DFT results

formula	symmetry	theory	remark	result
V$_3$CsO$_8$	P2$_1$/m	DFT (r2SCAN)	-	maximum local spin moment 0.000 Bohr magnetons
ordered Zr$_{1.5}$Ti$_{1.5}$InC	P-4m2	SevenNet-l3i5 (machine-learned potential)	without LO-TO splitting	highest phonon wavenumber at q = 0 (without LO–TO splitting) 563 1/cm